DFT results

Compound & Symmetry & System & Functional & Remark & Result \\
\hline
FeSi31 & I-43m & (411) surface, no spin & DFT-r2SCAN & may be polar & surface energy per unit area 1.5 J/m^2 \\
YGaBr & P-3m1 & - & r2SCAN+rVV10 & - & magnetic moment per atom 0.0 μB per atom \\
tetragonal CeMg$_{2}$Ge$_{2}$ & P4/mmm & - & DFT-r2SCAN & - & average volume per atom 22 Å³/atom \\
cubic LiRhAl$_{2}$ & Fm$\bar{3}$m & - & r2SCAN+rVV10 & - & formation energy from the elements -0.7 eV per atom \\
AlB2-type NbB$_{2}$(11$\bar{2}$2) slab & P6/mmm & - & r2SCAN+rVV10 & - & surface energy per unit area 2.3 J/m^2 \\
cubic ZrAu$_{2}$Zn(331) slab & Fm$\bar{3}$m & - & r2SCAN+rVV10 & - & vacuum work function 4.5 eV \\
tetragonal La$_{2}$SnTe(001) slab & P4/mmm & - & r2SCAN+rVV10 & - & surface energy per unit area 0.7 J/m^2 \\
tetragonal Ca$_{15}$NiS$_{16}$ & I4/mmm & spin-unpolarized & DFT-r2SCAN & - & ρ$_{calc}$ 2.69 g cm⁻³; cohesive energy 4.85 eV per atom; total DOS at the Fermi energy 0.394 per eV per atom \\